Calculated properties

HSE06 on r2SCAN geometries predicts that an O atom (bonded to 3 In and 1 Ga; 3.24 Å from the defect) at an O vacancy holding one H (charge +1; as H on metal; the missing O was bonded to 2 In and 2 Ga; nearest metals Ga at 1.8 Å, In at 2.2 Å, Ga at 2.3 Å, In at 2.4 Å and Ga at 3.4 Å) in amorphous In-Ga-O with In:Ga = 2:1 (remark: such values missed their lab check; a learned potential made the glass; the structure isn't a minimum in HSE06) has a ¹⁷O quadrupolar coupling constant C_Q of 3.39 MHz.